Simulation summary

| Crystal | Symmetry | Method | Result |
|---|---|---|---|
| Ge$_{4}$La$_{2}$Pd$_{3}$Pt | P-4m2 | r²SCAN | 5d orbital population per La atom (occupied states) 2.1; centroid of the occupied La 5d PDOS (E$_{F}$ = 0) -2.59 eV; 4f orbital population per La atom (occupied states) 0.2; centroid of the occupied La 4f PDOS (E$_{F}$ = 0) -2.03 eV; 4d orbital population per Pd atom (occupied states) 9.2; centroid of the occupied Pd 4d PDOS (E$_{F}$ = 0) -3.70 eV |
| GdIS | Pmmn | r²SCAN+rVV10 | C44 7.6 GPa; C55 12.4 GPa; C66 20.1 GPa |
| Mg$_{2}$Sn$_{3}$ | Imma | r²SCAN | ε′(633 nm) -23; ε$_{2}$ at 633 nm 6.1 |
| FrCr5Te8 | C2/m | r²SCAN+rVV10 | total DOS at the Fermi energy calculated with SOC 0.23 per eV per atom |
| BiCaLa$_{2}$O$_{6}$ | R3 | r²SCAN | C15 2.5 GPa |
| AgCuRhZn | F-43m | r²SCAN | mean Bader effective charge Q$_{B}$ of Rh -0.46 e; mean Bader effective charge Q$_{B}$ of Cu 0.15 e; mean Bader effective charge Q$_{B}$ of Ag -0.12 e; mean Bader effective charge Q$_{B}$ of Zn 0.43 e |
| Sc3Co | Immm | r²SCAN | small-sphere absorption in water over the 400–700 nm range 16 μm²/μm³; small-sphere absorption in water over the 700–1350 nm range 6.3 μm²/μm³ |
| Rb4CuAgAs2 | C2/m | HSE06 | calculated smallest direct gap 1.80 eV; calculated E$_{g}$ (with SOC) 1.78 eV |
| CuGeIrRh | F-43m | r²SCAN | colour parameter L* 77; colour parameter a* 1; CIELAB b* 4; CIELAB chroma C* 4 |
| B$_{2}$Se$_{4}$Sr | R-3 | r²SCAN+rVV10 | mean Sr Bader volume 21.4 Å³; mean B Bader volume 7.9 Å³; mean Se Bader volume 34.7 Å³ |
| Cs2LiPdF6 | C2/m | r²SCAN shifted to the HSE06 gap | calculated absorption edge offset above E$_{g}$ 0.09 eV; lowest photon energy with direct absorption coefficient α$_{dir}$ ≥ 10 μm⁻¹ 5.83 eV; direct optical absorption coefficient α at λ = 589 nm 0.00 per μm; η$_{max}$ of an ideal 0.5 μm thick solar cell (direct transitions only) 1.7 % |
| Ba3P4 | Fdd2 | r²SCAN+rVV10 | DOS effective mass m$_{d}$* of the conduction band 0.87 m₀; effective density of states in the conduction band at 300 K 2e+19 cm⁻³; E$_{CB2}$ − E$_{CB1}$ 0.00 eV; effective mass of a hole (m*$_{h}$) 0.96 m₀; hole DOS mass m$_{dh}$ 0.91 m₀; effective density of states at the valence band edge at 300 K 2.2e+19 cm⁻³ |
| Ca3Pd8Zn | R3m | r²SCAN | colour parameter L* 80; colour parameter a* 2; CIELAB b* 3; CIELAB chroma C* 3 |
| O$_{4}$RbSbTl$_{2}$ | Cm | HSE06 | calculated energy band gap 3.32 eV |
| Mg$_{5}$Pt | Cmcm | r²SCAN | total DOS at the Fermi energy calculated with SOC 0.39 per eV per atom; cohesive energy per atom with spin-orbit coupling (SOC) 2.60 eV/atom |
| BCs$_{3}$O$_{12}$Se$_{3}$ | P2$_{1}$/c | HSE06 | calculated energy band gap 5.53 eV |
| BiInO$_{3}$ | Pcca | r²SCAN | r²SCAN energy gap without spin-orbit interaction 1.86 eV |
| Ag2AsHSe4 | P1 | r²SCAN | ΔE$_{f}$ -0.06 eV/atom |
| MgPt$_{2}$ | I4$_{1}$/amd | r²SCAN | unscreened free-carrier plasma energy ħω_p 4.48 eV; minimum unscreened plasma energy over polarizations 3.68 eV; lowest bulk plasmon energy 19.17 eV; LSPR quality factor −ε′/ε″ (λ = 633 nm) 0.53; solar absorptivity of the opaque material 33 %; fraction of daylight transmitted by a 10-nm-thick film 22 % |
| FeGaMnO$_{4}$ | Imma | r²SCAN+U | shear modulus 66.3 GPa; tensile modulus 177 GPa; Poisson's ratio (μ) 0.34; ρ 5.30 g/cm³; bulk modulus under hydrostatic loading 179 GPa; universal anisotropy 0.78 |
| CsHfS$_{3}$ | C2/c | r²SCAN+rVV10 | S–S nearest-neighbor distance 2.11 Å; minimum Hf–S interatomic distance 2.41 Å; minimum Cs–S interatomic distance 3.34 Å |
| AuLa$_{2}$Rh$_{3}$Sn$_{4}$ | P-4m2 | r²SCAN | worst-axis resistivity scaling figure of merit ρ$_{0}$ × λ 28.5 ×10⁻¹⁶ Ω m² |
| GaPt$_{2}$Sc$_{4}$Zn | R-3m | r²SCAN | Sc 3d partial density of states at the Fermi level per eV per Sc atom 0.46; Pt 5d partial density of states at the Fermi level per eV per Pt atom 0.24; Zn 3d partial density of states at the Fermi level per eV per Zn atom 0.007; Ga 4s partial density of states at the Fermi level per eV per Ga atom 0.032; Ga 4p partial density of states at the Fermi level per eV per Ga atom 0.35 |
| CaLa$_{2}$NbO$_{6}$ | R-3 | r²SCAN | ΔE$_{f}$ -3.35 eV/atom |